DFT results

Compound	Symmetry	Method	V/N [Å³/atom]
MoAg	R-3m	PBEsol	15.8
PbCdSTe	I-4m2	SevenNet-l3i5 (machine-learned potential)	28.2